Task: estimate the r2SCAN on HSE06 geometries result for a La atom occupying a Zr lattice site paired with H in an interstitial position (La_Zr–H_i) in baddeleyite (zirconium(IV) oxide) (charge -1, spin 1/2, about C1 symmetry, nucleus: Zr with 7 O at 2.04 to 2.26 Å, 3.34 Å from the atom with the most spin) (remark: hardly checked against measurements for such a metal; this charge is never the stable one; much of the isotropic part may be the PAW potential's error; the isotropic part is numerically unsure by about 3 MHz; the orbital term is left out, and may be large; the isotropic part lacks core polarization; in a test radical the isotropic part was over 25% off the all-electron value).
Answer: isotropic ⁹¹Zr HFCC 9.73 MHz